| formula | space group | system | method | remark | result |
|---|---|---|---|---|---|
| CaSc2O4 | Pnma | element: O | GIPAW in r2SCAN-L, on the structure from r2SCAN | - | mean shift of ¹⁷O 381 ppm; largest span of ¹⁷O's shielding 245 ppm |
| orthorhombic RbNd₂AgS₄ | Cmcm | - | r2SCAN+rVV10 | 4f levels left out | calculated band gap 1.55 eV |